According to Hartree-Fock, Ag₃WO₃F₃ (No. 146) (remark: doubtful: it relaxed to a cell whose proportions differ from the given one's by over 8%) has an elastic constant C33 of 44.47 GPa, an elastic constant C44 of 10.83 GPa, a Poisson's ratio (Hill average) of 0.363, a longitudinal speed of sound in a polycrystal of 3.056 km/s, a transverse speed of sound in a polycrystal of 1.417 km/s and an elastic Debye temperature of 187.7 K.

At the vdW-DF3-opt2 level, SrMg₂F₆ (No. 162) shows an elastic constant C33 of 86.54 GPa, an elastic constant C44 of 42.87 GPa, a Poisson's ratio (Hill average) of 0.299, a longitudinal speed of sound in a polycrystal of 5.821 km/s, a transverse speed of sound in a polycrystal of 3.117 km/s and an elastic Debye temperature of 432.6 K.

According to GGA-PBEsol, CuNi₂AuN (No. 123) has an elastic constant C33 of 310.6 GPa, an elastic constant C44 of 63.86 GPa, a Drude plasma energy (mean over directions) of 3.476 eV, a Drude plasma energy (in the basal plane) of 3.930 eV, a Drude plasma energy (along c) of 2.313 eV and a resistivity times mean free path, ρλ (mean over directions) of 13.22 10⁻¹⁶ Ω m².

According to GGA-PBEsol, TiRuPt (No. 194) has an elastic constant C33 of 450.1 GPa, an elastic constant C44 of 52.99 GPa, a Drude plasma energy (mean over directions) of 4.012 eV, a Drude plasma energy (in the basal plane) of 3.477 eV, a Drude plasma energy (along c) of 4.909 eV and a resistivity times mean free path, ρλ (mean over directions) of 13.20 10⁻¹⁶ Ω m².